DFT results

At the r²SCAN+U level, Na₂CuMnF₈ in C2/m shows a splitting between the top valence band and the next same-spin band of 0.38 eV.

At the DFT (r2SCAN) level, Ba2ErCu3O6 in P4/mmm shows a splitting between the top valence band and the next same-spin band of 0.00 eV.

According to DFT (r2SCAN), KCoMoS₃ in P2₁/m has a splitting between the top valence band and the next same-spin band of 0.18 eV.

According to r²SCAN+rVV10, Cs₃RbNp₂Se₆ in C2/m has a splitting between the top valence band and the next same-spin band of 0.04 eV.

At the DFT (r2SCAN) level, Li₂HgAlF₈ in Cmmm shows a splitting between the top valence band and the next same-spin band of 0.08 eV.

According to r²SCAN+rVV10, K₂Na₂NpS₄ in C2/m has a splitting between the top valence band and the next same-spin band of 0.03 eV.

At the r²SCAN+rVV10 level, Na₃La₂NpSe₆ in C2/m shows a splitting between the top valence band and the next same-spin band of 0.00 eV.

According to r²SCAN+U, FeGaIrO₆ in P3̄1c has a splitting between the top valence band and the next same-spin band of 0.00 eV.

According to DFT (r2SCAN), NaMnPaN₃ in C2/m has a splitting between the top valence band and the next same-spin band of 0.00 eV.

At the r²SCAN+U level, CaUF₆ in Fm3̄m shows a splitting between the top valence band and the next same-spin band of 0.22 eV.

According to r²SCAN+U, Ca₂MgFe(CO₃)₄ in P1̄ has a splitting between the top valence band and the next same-spin band of 1.71 eV and an energy offset to the valence-band maximum of the other spin channel of 1.03 eV.

At the r²SCAN+U level, Sr₄FeNbO₈ in Cmmm shows a splitting between the top valence band and the next same-spin band of 0.48 eV.

At the r²SCAN+rVV10 level, Fr₃TcO₄ in Pmn2₁ shows a splitting between the top valence band and the next same-spin band of 0.00 eV.

According to r²SCAN+U, Rb₃La₂CeO₆ in C2/m has a splitting between the top valence band and the next same-spin band of 2.87 eV and an energy offset to the valence-band maximum of the other spin channel of 2.88 eV.

According to r²SCAN+rVV10, Cs₂NbBr₅Cl in I4mm has a splitting between the top valence band and the next same-spin band of 1.55 eV.

According to DFT (r2SCAN), Ba2TmCu3O6 in P4/mmm has a splitting between the top valence band and the next same-spin band of 0.00 eV.

At the r²SCAN+U level, kieserite-type NiSeO₄·H₂O shows a splitting between the top valence band and the next same-spin band of 0.14 eV.

According to r²SCAN+U, MnTi₃V₂(PO₄)₆ in R3 has a splitting between the top valence band and the next same-spin band of 0.00 eV and an energy offset to the valence-band maximum of the other spin channel of 0.34 eV.

According to DFT (r2SCAN), Pb₂CuUS₅ in Cmc2₁ has a splitting between the top valence band and the next same-spin band of 0.13 eV.

According to r²SCAN+U, Na₃Fe(SO₄)₃ in R3̄ has a splitting between the top valence band and the next same-spin band of 0.00 eV and an energy offset to the valence-band maximum of the other spin channel of 0.10 eV.

At the DFT (r2SCAN) level, TlRuV2O8 in C2/m shows a splitting between the top valence band and the next same-spin band of 0.11 eV.

According to r²SCAN+U, Ba₃Fe₂O₈ in C2/m has a splitting between the top valence band and the next same-spin band of 0.99 eV.

At the r²SCAN+U level, Na2ZnU2(C2O4)6·4H2O in P-1 shows a splitting between the top valence band and the next same-spin band of 0.15 eV.

According to r²SCAN+U, Sc₂AlCrO₆ in R3 has a splitting between the top valence band and the next same-spin band of 0.06 eV.

At the r²SCAN+rVV10 level, RaMn₂Sb₂ in I4/mmm shows a splitting between the top valence band and the next same-spin band of 0.09 eV.

At the r²SCAN+U level, NaMnBO₃ in C2/c shows a splitting between the top valence band and the next same-spin band of 0.00 eV.

At the r²SCAN+U level, Mg₂ScUO₆ in R3 shows a splitting between the top valence band and the next same-spin band of 1.24 eV and an energy offset to the valence-band maximum of the other spin channel of 1.20 eV.

At the r²SCAN+rVV10 level, Rb₃Ce₃ZrSe₈ in R3̄m shows a splitting between the top valence band and the next same-spin band of 0.00 eV and an energy offset to the valence-band maximum of the other spin channel of 1.46 eV.

According to r²SCAN+rVV10, Ga2SbS4 in I4/m has a splitting between the top valence band and the next same-spin band of 0.03 eV.

At the r²SCAN+rVV10 level, C22H12N6NiS4 in P-1 shows a splitting between the top valence band and the next same-spin band of 0.26 eV.

At the r²SCAN+U level, BaCaCrF₇ in P2₁/c shows a splitting between the top valence band and the next same-spin band of 0.00 eV and an energy offset to the valence-band maximum of the other spin channel of 1.60 eV.

According to r²SCAN+U, AcFePtO₆ in P312 has a splitting between the top valence band and the next same-spin band of 0.09 eV.